When CoPtPd2 (space group I-4m2) is calculated with r2SCAN, the volume is 14 Å³/atom.

When ordered W0.5Mo0.5Pt (space group Cmmm) is calculated with SevenNet-l3i5 (machine-learned potential), the volume is 15 Å³/atom.

When cesium tetrafluoromanganate(II) (Cs2MnF4) (space group I4/mmm) is calculated with LDA (remark: not the ground state), the volume is 18 Å³/atom.

When NbCo2NiSi5 (space group P3m1) (uniaxial strain ε = +0.5% along [1-100]) is calculated with PBEsol, the volume is 13 Å³/atom.

When Chevrel-phase NpMo6Se8 (space group R-3) (+1.5% equibiaxial strain in (0001)) is calculated with PBEsol, the volume is 20 Å³/atom.

We ran PBEsol on Pb2Cd3SnS6 (space group P3m1) and found that its volume is 22 Å³/atom.

When CsIrS2 (space group P63/mmc) is calculated with HSE06, the volume is 22 Å³/atom.

When ordered Ba2Ir2GaSi0.5Ge0.5 (space group I4mm) is calculated with HSE06, the volume is 27 Å³/atom.

When ordered Mg0.6Hg0.4S0.6Te0.4 (space group I-4m2) is calculated with r2SCAN, the volume is 28 Å³/atom.

When ordered Hg0.6Cd0.4Te (space group R-3m) is calculated with PET-OMAD-S (machine-learned potential), the volume is 27 Å³/atom.

We ran PBEsol on TaMo6Cr (space group C2/m) (Cmmm-ordered) and found that its volume is 15 Å³/atom.

We ran MACE-MPA-0 (machine-learned potential) on PtIr3Al4 (space group Im-3m) and found that its volume is 14 Å³/atom.

When SnZr2Te3Se3 (space group P3m1) is calculated with rev-vdW-DF2, the volume is 28 Å³/atom.

We ran PBEsol on Ba3In2As2P2 (space group Cm) (-1.5% equibiaxial strain in (001)) and found that its volume is 29 Å³/atom.

We ran r2SCAN on HfNb2Si2C5 (space group R3m) (-3% equibiaxial strain in (0001)) and found that its volume is 12 Å³/atom.

We ran MACE-MPA-0+D3(BJ) (machine-learned potential) on calcium thiosilicate (Ca2SiS4) (space group P2_1/m) and found that its volume is 22 Å³/atom.